First-principles data

Crystal	Symmetry	Functional	Remark	Result
NaLiNb2O6	R3	DFT (PBEsol)	-	Γ-point frequency of the computational cell's topmost phonon branch 893.3 1/cm; ΔE_mix vs. R3c LiNbO₃ and R3c NaNbO₃ 16.66 meV per atom
GaBNP	P3m1	DFT (PBE)	-	Γ-point frequency of the computational cell's topmost phonon branch 858.6 1/cm
MgZnV₂F₁₀	C2	MACE-MPA-0 (machine-learned potential)	-	Γ-point frequency of the computational cell's topmost phonon branch 588.9 1/cm; ΔE_mix vs. C2/c MgVF₅ and C2/c ZnVF₅ -0.223 meV per atom
alpha-NaFeO2-type KBiS₂	-	MACE-MPA-0 (machine-learned potential)	-	Γ-point frequency of the computational cell's topmost phonon branch 237.0 1/cm
ZnSiO₃	C2/m	rigid-ion Morse (force field)	doubtful: it relaxed to a cell whose proportions differ from the given one's by over 8%	Γ-point frequency of the computational cell's topmost phonon branch 967.1 1/cm
In₃Sb₂P	I4̄m2	DFT (PBE)	-	Γ-point frequency of the computational cell's topmost phonon branch 253.9 1/cm
Pb2HfTiO6	I4/m	SevenNet-l3i5 (machine-learned potential)	-	Γ-point frequency of the computational cell's topmost phonon branch 773.5 1/cm
ilmenite-type CoTiO₃	-	PET-OMat-S (machine-learned potential)	-	Γ-point frequency of the computational cell's topmost phonon branch 668.8 1/cm